Simulation summary

Crystal  Space group  Case  Theory  Remark  Result
SiTa₂  I4/mcm  Ir on the Ta site, 1-in-16 replacement  DFT-HSE06  -  electronic density of states near the Fermi level (within about 0.4 eV) 0.426 states/eV per atom
N₈RuSc₇  P4/mmm  distant dopant pair  WC  -  electronic density of states near the Fermi level (within about 0.4 eV) 0.266 states/eV per atom
ScTiNi  Pnma  Zr substituting for Sc, 1 in 8  DFT-r2SCAN  -  electronic density of states near the Fermi level (within about 0.4 eV) 0.729 states/eV per atom
Ni₅PdTe₈  F4̄3m  -  mBEEF  -  electronic density of states near the Fermi level (within about 0.4 eV) 0.567 states/eV per atom
Fe₂Pt₉V  P4/mmm  neutral vanadium antisite on the Pt site (site 1 of 4), 48-atom simulation cell  DFT-r2SCAN  -  electronic density of states near the Fermi level (within about 0.4 eV) 0.768 states/eV per atom; spin polarisation of the electronic states near the Fermi level -6.99 %; maximum local spin moment 3.624 μB
NbPd9Al2  P4/mmm  neutral Pd vacancy (site 2 of 4), 48-atom cell  DFT-HSE06  -  electronic density of states near the Fermi level (within about 0.4 eV) 0.235 states/eV per atom
Ta3Ru4Cu  Pmmm  neutral Cu-on-Ta antisite (8-fold site), 32-atom cell  r2SCAN+D3(BJ)-ATM  -  electronic density of states near the Fermi level (within about 0.4 eV) 0.459 states/eV per atom
Fe3Co2PtNi6  P3m1  Ag substituting for Ni (site 2 of 6), 16.7% Ag  MN15-L  -  electronic density of states near the Fermi level (within about 0.4 eV) 1.009 states/eV per atom; spin polarisation of the electronic states near the Fermi level -74.69 %; total magnetic moment per cell 16.95 μB; maximum local spin moment 3.147 μB
NaUO4  R-3m  neutral O vacancy (4-fold site), 24-atom cell  DFT-HSE06  doubtful  electronic density of states near the Fermi level (within about 0.4 eV) 0.049 states/eV per atom; spin polarisation of the electronic states near the Fermi level -95.79 %
Ga₇Hf  Fm3̄m  Si on the Ga site (next to 12 Ga), 1-in-28 replacement  DFT (LDA)  -  electronic density of states near the Fermi level (within about 0.4 eV) 0.468 states/eV per atom
hexagonal ZrO  P-62m  Ag substituting for Zr (6-fold site), 1 in 18  SOGGA  -  electronic density of states near the Fermi level (within about 0.4 eV) 0.255 states/eV per atom
Rh₃Ti  Pm3̄m  -  PBEsol+SOC  -  electronic density of states near the Fermi level (within about 0.4 eV) 0.914 states/eV per atom